First-principles data

crystal  case  functional  minimum intra-cluster Pt-Pt bond length [Å]  shortest adsorbate–N(surface) distance [Å]  cluster net charge from Bader analysis [e]  cluster net spin magnetic moment from Hirshfeld analysis [μB]  adhesion energy of the cluster to the support, without cluster relaxation energy (positive = attractive) [eV]
Pt_4 cluster on the clean TiN(100) surface  most stable structure that is 3D or stands on the surface  r²SCAN+rVV10  2.55  1.97  -1.25  0.0  9.63